Benchmark for PtI4 (I41/a)

Density
- calculated, r2SCAN+rVV10: 6.52 g/cm³
- lab: 6.064 g/cm³